BaPtSi3 [I4mm], (112) surface plane by r2SCAN meta-GGA -> surface energy γ 0.85 J m-2
Zr3SiO [Cmcm], (132) surface plane by r²SCAN+rVV10 -> surface energy γ 2.13 J m-2
Ni5SiB [P4/nbm], (101) surface plane, NSP calculation by r2SCAN meta-GGA -> surface energy γ 2.28 J m-2
La8V7MoO32 [P1], (-111) surface plane by r2SCAN meta-GGA -> surface energy γ 0.55 J m-2
CuIn31Sn16Se16 [P2], (011) surface by r²SCAN+rVV10 -> surface energy γ 0.53 J m-2
V2RuGe [F-43m], (210) surface plane by r2SCAN meta-GGA -> surface energy γ 2.18 J m-2
NbV2 [Fd-3m], (331) surface by r2SCAN meta-GGA -> surface energy γ 2.83 J m-2
Fe2Pt [I4/mmm], (102) surface plane by r2SCAN meta-GGA -> surface energy γ 2.09 J m-2
Tl2ErCl5 [Pnma], (011) surface by r²SCAN+rVV10 -> surface energy γ 0.28 J m-2
CaPt4Si2 [P42/mnm], (100) surface by r2SCAN meta-GGA -> surface energy γ 1.31 J m-2
Ag2MgSiSe4 [I-42m], (001) surface plane by r2SCAN meta-GGA -> surface energy γ 0.28 J m-2
scandium orthovanadate (ScVO4) [Cmcm], (112) surface plane by r²SCAN+U -> surface energy γ 0.65 J m-2
Ag8NiSn3Te4S8 [Cm], (11-1) surface by r²SCAN+rVV10 -> surface energy γ 0.48 J m-2
Mg2RhZn3 [R-3m], (11-20) surface plane by r2SCAN meta-GGA -> surface energy γ 1.33 J m-2
Re2Al [I4/mmm], (001) surface plane by RPBE -> surface energy γ 2.51 J m-2
NiPt7 [Fm-3m], (331) surface plane by r2SCAN meta-GGA -> surface energy γ 1.94 J m-2
Ba2Sb3 [P21/c], (101) surface plane by r²SCAN+rVV10 -> surface energy γ 0.57 J m-2
BeAl2SiN4 [Pmn21], (100) surface by r2SCAN meta-GGA -> surface energy γ 2.47 J m-2
Ra4Ti3O10 [Fmm2], (010) surface plane by r2SCAN meta-GGA -> surface energy γ 0.33 J m-2
AgPbBr3 [Cmcm], (001) surface by r²SCAN+rVV10 -> surface energy γ 0.33 J m-2
Fe8Ga7BTe8O48 [P3], (10-11) surface plane by r2SCAN meta-GGA (remark: may be polar) -> surface energy γ 0.98 J m-2
NaYMgWO6 [Pc], (011) surface plane by r2SCAN meta-GGA -> surface energy γ 1.38 J m-2
Co5Ru11 [P4/mmm], (211) surface plane by r2SCAN meta-GGA (remark: perhaps lowered by a distortion) -> surface energy γ 2.44 J m-2
zirconium(IV) fluoride (ZrF4) [I4/mmm], (213) surface plane by r²SCAN+rVV10 -> surface energy γ 0.30 J m-2